Calculated properties

Within r2SCAN meta-GGA, AlInO2 (I4mm, #107) (-1% uniaxial strain along [110]) is found to have an εs of 9.

Within r2SCAN meta-GGA, CdHg3Se3Te (Cm, #8) is found to have a theoretical energy gap of 0.0 eV.